Calculated properties

Crystal & Space group & System & Functional & V/N [Å3/atom] \\
\hline
Sr2GdAs2P4 & P21/c, No. 14 & - & PBE+U & 24 \\
Co4AlSiO8 & F-43m, No. 216 & [111] axis strained uniaxially by -1.2% & PBE & 10 \\